According to SevenNet-l3i5 (machine-learned potential), orthorhombic LaTaN2F2 (Cmc21) has a volume of 15 Å³/atom.
At the PBE level, monoclinic ordered Sn0.5Si0.5O2 (P21) shows an average electron effective mass of 0.59 m_e.
According to PBEsol, an iron-for-gallium substitution in orthorhombic GaAlAsSb (Pmm2) (x_Fe = 25%) (remark: doubtful: the moment doesn't fit the electron count, so bands are partly filled on this k-mesh) has a total spin magnetic moment of the cell of 3.617 μ_B and a largest atomic spin magnetic moment of 2.947 μ_B.
According to revTPSS, cubic NiO has a magnetic moment per atom of 1.0 μ_B/atom.
According to PBE0@PBE, ferroelectric LiTaO3 (11-20) (R3c) (thickness t = 5.1 Å) has a computed E_gap of 6.4 eV. Measurements on bulk LiTaO3 (R3c) find a band gap of 4.6 eV.
According to PBE, the (10-10) surface of NiAs-type PtSb (P63/mmc) (11.0 Å film) has a ⟨d_NN⟩ of 2.747 Å, a geometric slab thickness excluding atomic radii of 9.386 Å and a min. internuclear distance of 2.729 Å.
At the PBEsol+D3 level, a (111) film of In (about 10 Å thick, with Sr for the outermost In) shows a computed E_gap of 0.0 eV.
According to CHGNet 0.3.0 (machine-learned potential), tetragonal WNb2MoO10 (P-4m2) has a G_Hill of 8.44 GPa, an E_VRH of 24.01 GPa, a maximum zone-centre phonon frequency ω_max of the modelled cell of 939.6 cm-1 and a Hill-averaged Poisson ratio of 0.423.
At the revPBE level, a (111) surface slab of Ir2P (thickness ≈ 10 Å) shows a work function φ of 4.8 eV.
According to PBEsol+D3(BJ), tetragonal Al2SbBi (I-42d) (remark: doubtful: it includes the strain energy of another functional's geometry) has a formation energy of 0.1 eV per atom.
According to PBEsol, a bismuth-for-lead substitution (site 1 of 2) in monoclinic Pb4SnTe5 (C2/m) (substitution level 1/12) has a computed largest gap near E_F of 0.290 eV and a computed highest occupied to lowest unoccupied eigenvalue gap of 0.000 eV. Experiment gives Pb0.8Sn0.2Te (alloy, Fm-3m) a band gap of 0.21 eV (300 K, p-type, near-surface region, from extrapolation of capacitance curve, electrolyte capacitance-voltage).
At the r2SCAN+rVV10 level, a 2D form of orthorhombic MoO3 (2-layer slab) shows a conduction band minimum below the vacuum level of 6.9 eV. As measured, MoO3 (Pnma) has an electron affinity of 6.4 eV.
According to MEAM (force field), the (100) surface of PtNi6 (C2/m) (5.0 Å film) has a γ_surf of 1.7 J m⁻².
According to PBEsol, tetragonal KInS2 (I-42d) (remark: doubtful: the cell is unstable against strain in DFT) has a single-crystal elastic constant C11 of 66.03 GPa, a single-crystal elastic constant C12 of 25.82 GPa, a single-crystal elastic constant C13 of 19.17 GPa, a single-crystal elastic constant C33 of 19.45 GPa and a single-crystal elastic constant C44 of 10.83 GPa.
According to r2SCAN+D3(BJ), an antimony-for-tin substitution in trigonal ZrSnSSe3 (P3m1) (substitution level 1/4) has a substitutional energy of 0.8 eV.
At the PBE level, trigonal In8N5P3 (P3m1) shows a computed highest occupied to lowest unoccupied eigenvalue gap of 0.000 eV.